Mn10FeNiCo8 (space group No. 139) | PET-OMat-S (machine-learned potential) | enthalpy of formation: -0.04 eV/atom
MgCu5(10-10) (space group No. 155), 3.9 Å thick | r2SCAN+rVV10 | DOS within ~0.2 eV of E_F: 0.367 states/eV per atom
BaCa3Al8 (space group No. 8) | r²SCAN | DOS within ~0.4 eV of E_F: 0.474 states/eV per atom
In2GaP3 (space group No. 146), neutral vacancy on the gallium sublattice (VGa) (site 1 of 2), vs. pure elements, 24 atoms/cell | HSE06 (remark: doubtful: it includes the strain energy of another functional's geometry) | defect formation enthalpy ΔH_f: 5.30 eV